Computed values

Compound; Symmetry; Case; Functional; Remark; Relative energy E_rel (reference: P213 structure) [meV per atom]
intermetallic RhSn; Pm-3m; -; HSE06; doubtful: it includes the strain energy of another functional's geometry; 163.2
vanadium silicide (VSi); Fm-3m; -; PET-OMat-S (machine-learned potential); -; 428.1
nickel monogermanide; P6_3/mmc; -; PET-OMat-S (machine-learned potential); -; -99.58
intermetallic PtTi; R-3m; -; HISS; doubtful: it includes the strain energy of another functional's geometry; 289.3
ruthenium germanide (RuGe); P6_3/mmc; wurtzite starting geometry; CHGNet 0.3.0 (machine-learned potential); -; 536.8
beta-cobalt monoaluminide; -; -; PET-OMat-S (machine-learned potential); -; -188.7
PtSbSe; Pmn2_1; -; HSE06; doubtful: it includes the strain energy of another functional's geometry; 24.18